Computed values

Formula; System; Functional; Remark; Isotropic part of the 1H hyperfine tensor at the atom with the largest spin, charge state 0 [MHz]
H_i near HfO₂/In-terminated InAs(001); 4.7 Å into the amorphous HfO2 from interface 2, the lower cation-terminated (001) face of InAs against HfO2, bonded to 1 O at charge +1, bonded to 2 Hf at charge -1; DFT-HSE06; "one site in one model; this method missed its lab check"; 726.3
H_i near the interface between amorphous SiO₂ and β-Ga₂O₃(2̄01); within amorphous SiO₂, 5.9 Å off interface 2, attached to 1 O in charge state q = +1, to 1 Si in charge state q = -1; DFT-HSE06; "one site in one model; this method missed its lab check"; 1457.8